Calculated properties

At the HISS level, single hydrogen atom at an oxygen vacancy site in amorphous In-Si-Zn oxide, cation ratio In:Si:Zn = 3:1:2 (remark: a learned potential made the glass; not checked against measurements; leaves out levels buried in the valence band; some of its traps are shallow in r2SCAN, and may ionise in a larger cell) shows a σ_sites of the occupied KS defect level, charge -1 of 0.39 eV.